Calculated properties

amorphous GaZnO_x (Ga/Zn = 2/1), O atom (bonded to 2 Ga and 2 Zn; 2.20 Å from the defect) at an O vacancy with one H 3.4 Å away (charge +1; as H on metal; the missing O was bonded to 2 Ga and 1 Zn; the metals nearest to the vacant site are Ga at 1.7 Å, Ga at 2.0 Å, Zn at 2.1 Å, Ga at 3.3 Å and Zn at 3.4 Å) by DFT (r2SCAN) (remark: not checked against measurements; a learned potential made the glass; without the cell's charged background, about 0.2 eV higher per unit of positive charge; with the core hole its sign may differ) → initial-state O 1s binding-energy shift (relative to its element's mean in the defect-free film) 1.01 eV, initial-state O 1s binding-energy shift (relative to the same atom without the defect) 0.67 eV
non-crystalline In–Ga–Zn oxide with [In]:[Ga]:[Zn] = 2:3:1, O atom (bonded to 2 In and 1 Ga; 2.94 Å from the defect) at an O vacancy holding two H (charge +2; as one H on metal and a hydroxyl; the missing O was bonded to 2 In and 2 Ga; nearest metals Ga at 1.9 Å, Ga at 2.4 Å, In at 2.5 Å, In at 3.0 Å and In at 3.4 Å) by DFT (r2SCAN) (remark: not checked against measurements; a learned potential made the glass; without the cell's charged background, about 0.2 eV higher per unit of positive charge; with the core hole its sign may differ) → initial-state O 1s binding-energy shift (relative to its element's mean in the defect-free film) 0.41 eV, initial-state O 1s binding-energy shift (relative to the same atom without the defect) 0.11 eV
amorphous InGaO_x (In/Ga = 1/5), O atom (bonded to 2 Ga; 2.79 Å from the defect) at an O vacancy holding one H (charge -1; as H on metal; the missing O was bonded to 1 In and 2 Ga; nearest metals In at 1.8 Å, Ga at 2.0 Å, Ga at 2.2 Å, Ga at 3.3 Å and Ga at 3.5 Å) by DFT (r2SCAN) (remark: not checked against measurements; a learned potential made the glass; metals trap two of the electrons, and in HSE06 such forms are almost never as stable as charge +1; without the cell's charged background, about 0.2 eV higher per unit of positive charge; with the core hole its sign may differ) → initial-state O 1s binding-energy shift (relative to its element's mean in the defect-free film) -0.21 eV, initial-state O 1s binding-energy shift (relative to the same atom without the defect) 0.15 eV
non-crystalline In–Ga–Zn oxide with [In]:[Ga]:[Zn] = 3:1:1, O atom (bonded to 4 In; 3.08 Å from the defect) at interstitial H (charge +1; as a hydroxyl; nearest metals In at 2.6 Å, Ga at 2.7 Å, In at 2.7 Å, In at 2.8 Å and In at 2.8 Å) by DFT (r2SCAN) (remark: not checked against measurements; a learned potential made the glass; without the cell's charged background, about 0.2 eV higher per unit of positive charge; with the core hole its sign may differ) → initial-state O 1s binding-energy shift (relative to its element's mean in the defect-free film) 0.37 eV, initial-state O 1s binding-energy shift (relative to the same atom without the defect) 0.08 eV
non-crystalline In–Ga–Zn oxide with [In]:[Ga]:[Zn] = 3:2:1, O atom (neighbours Ga at 1.82 Å (which has 4 O), Zn at 1.95 Å (4 O), Ga at 1.98 Å (5 O)), defect-free, quenched sample 6 by DFT (r2SCAN) (remark: not checked against measurements; a learned potential made the glass) → initial-state O 1s binding-energy shift (relative to its element's mean in the defect-free film) -0.03 eV
amorphous Ga-Zn oxide (Ga:Zn = 1:2), O atom (bonded to 1 Ga and 2 Zn; 3.78 Å from the defect) at an O vacancy holding one H (charge +1; as H on metal; the missing O was bonded to 1 Ga and 3 Zn; nearest metals Ga at 1.8 Å, Zn at 2.0 Å, Zn at 2.3 Å, Zn at 3.1 Å and Ga at 3.4 Å) by DFT (r2SCAN) (remark: not checked against measurements; a learned potential made the glass; includes a lasting rearrangement of the glass; without the cell's charged background, about 0.2 eV higher per unit of positive charge; with the core hole its sign may differ) → initial-state O 1s binding-energy shift (relative to its element's mean in the defect-free film) -0.09 eV, initial-state O 1s binding-energy shift (relative to the same atom without the defect) -0.01 eV
amorphous In-Ga-Zn oxide (In:Ga:Zn = 1:4:1), O vacancy holding one H (charge -1; with two electrons trapped on metals) by DFT (r2SCAN) (remark: not checked against measurements; a learned potential made the glass; without the cell's charged background, about 0.2 eV higher per unit of positive charge; with the core hole its sign may differ; some sites may ionize in a larger cell; some sites include a lasting rearrangement of the glass; most sites are probably less stable than at charge +1) → initial-state O 1s binding-energy shift (averaged over the O within 4 Å of the defect, relative to the same atoms without it, mean over 26 sites) -0.08 eV, initial-state O 1s binding-energy shift (averaged over the O within 4 Å of the defect, relative to the same atoms without it, lowest of 26 sites) -0.22 eV, initial-state O 1s binding-energy shift (averaged over the O within 4 Å of the defect, relative to the same atoms without it, highest of 26 sites) 0.06 eV
amorphous In-Zn oxide (In:Zn = 5:1), O atom (bonded to 1 In and 3 Zn; 2.51 Å from the defect) at an O vacancy holding two H (charge 0; as two H on metals; the missing O was bonded to 2 In and 1 Zn; nearest metals Zn at 2.0 Å, In at 2.2 Å, In at 2.5 Å, Zn at 2.7 Å and In at 3.5 Å) by DFT (r2SCAN) (remark: not checked against measurements; a learned potential made the glass; includes a lasting rearrangement of the glass; with the core hole its sign may differ) → initial-state O 1s binding-energy shift (relative to its element's mean in the defect-free film) 0.26 eV, initial-state O 1s binding-energy shift (relative to the same atom without the defect) 0.02 eV